[DFT (r2SCAN)] Y2Au3Zn4Al in P-4m2, #115: density of states at the Fermi level = 0.45 per eV per atom